First-principles data

formula, symmetry, case, method, remark, result
Hf2Ag, Cmcm, -, DFT (PBEsol), -, mean density of states in a window of roughly ±0.4 eV centred on EF 1.034 states/eV per atom
CrTiWN3, P-3m1, -, LAK, -, mean density of states in a window of roughly ±0.4 eV centred on EF 0.405 states/eV per atom; spin polarisation of the electronic states near the Fermi level -2.41 %; maximum spin magnetic moment on a single atom 2.517 Bohr magnetons
HfZrGe2Se8, C222, on the lattice of HfZrTi2Se8, DFT (PBEsol), -, mean density of states in a window of roughly ±0.4 eV centred on EF 0.585 states/eV per atom
GaSn11, Cm, -0.8% biaxial strain in the (001) plane, DFT (PBEsol), -, mean density of states in a window of roughly ±0.4 eV centred on EF 0.467 states/eV per atom; half-trace of the in-plane stress tensor (compression negative) -0.698 GPa
TaW2MoSe8, Pmm2, +1% biaxial strain in the (010) plane, PBE+D3(BJ), doubtful, mean density of states in a window of roughly ±0.4 eV centred on EF 0.255 states/eV per atom
WTi3O8, Cmmm, -, DFT (PBEsol), -, mean density of states in a window of roughly ±0.4 eV centred on EF 0.488 states/eV per atom
WMnFe4, P63mc, -, DFT (PBEsol), -, mean density of states in a window of roughly ±0.4 eV centred on EF 1.333 states/eV per atom; spin polarisation of the electronic states near the Fermi level -2.18 %; maximum spin magnetic moment on a single atom 2.639 Bohr magnetons
Ti3C2Sn, P63/mmc, on the lattice of Ti3C2Ge, r2SCAN meta-GGA, -, mean density of states in a window of roughly ±0.4 eV centred on EF 0.289 states/eV per atom